{"compound": "tetragonal HfO2", "system": "-1.5% biaxial strain in the (110) plane", "method": "revPBE", "energy relative to the unstrained structure [meV/atom]": 6.878, "average in-plane normal stress (+ tensile, − compressive) [GPa]": -6.324}
{"compound": "In3SbP2", "space_group": "I-4m2", "system": "-1% biaxial strain in the (110) plane", "method": "PBE", "energy relative to the unstrained structure [meV/atom]": 1.177, "average in-plane normal stress (+ tensile, − compressive) [GPa]": -0.681}
{"compound": "AlInCu2O4", "space_group": "C2/m", "system": "+0.5% biaxial strain in the (001) plane", "method": "r²SCAN", "energy relative to the unstrained structure [meV/atom]": 0.570, "average in-plane normal stress (+ tensile, − compressive) [GPa]": 1.550}
{"compound": "SnTiO4", "space_group": "Pnc2", "system": "-2.4% uniaxial strain along [010], other dimensions held", "method": "PET-MAD-S 1.6 (machine-learned potential)", "energy relative to the unstrained structure [meV/atom]": 5.603, "stress along the uniaxial loading direction (positive for tension) [GPa]": -6.797}
{"compound": "ferroelectric orthorhombic ZrO2", "system": "-1.6% uniaxial strain along [001]", "method": "MACE-MPA-0 (machine-learned potential)", "energy relative to the unstrained structure [meV/atom]": 3.054, "stress along the uniaxial loading direction (positive for tension) [GPa]": -5.150}
{"compound": "Hg2STe", "space_group": "P3m1", "system": "-2% biaxial strain in the (0001) plane", "method": "AM05", "energy relative to the unstrained structure [meV/atom]": 5.650, "average in-plane normal stress (+ tensile, − compressive) [GPa]": -1.443}
{"compound": "gamma-CuBr", "system": "+1% uniaxial strain along [111]", "method": "optB86b-vdW", "energy relative to the unstrained structure [meV/atom]": 0.281, "stress along the uniaxial loading direction (positive for tension) [GPa]": 0.402}
{"compound": "MoWTaP3", "space_group": "Amm2", "system": "+1.2% uniaxial strain along [100]", "method": "PET-MAD-S 1.6 (machine-learned potential)", "energy relative to the unstrained structure [meV/atom]": 2.249, "stress along the uniaxial loading direction (positive for tension) [GPa]": 4.176}
{"compound": "GaBAsP", "space_group": "R3m", "system": "+0.75% uniaxial strain along [1-100]", "method": "LDA", "energy relative to the unstrained structure [meV/atom]": 0.539, "stress along the uniaxial loading direction (positive for tension) [GPa]": 1.402}
{"compound": "In4PAs3", "space_group": "R3m", "system": "+4.5% biaxial strain in the (0001) plane", "method": "LAK", "energy relative to the unstrained structure [meV/atom]": 39.42, "average in-plane normal stress (+ tensile, − compressive) [GPa]": 4.627}
{"compound": "NiRuGe2", "space_group": "Pmn21", "system": "-3% biaxial strain in the (010) plane", "method": "r²SCAN", "energy relative to the unstrained structure [meV/atom]": 19.79, "average in-plane normal stress (+ tensile, − compressive) [GPa]": -7.064}
{"compound": "M'-TaYO4", "system": "+1% biaxial strain in the (100) plane", "method": "AM05", "energy relative to the unstrained structure [meV/atom]": 2.042, "average in-plane normal stress (+ tensile, − compressive) [GPa]": 2.626}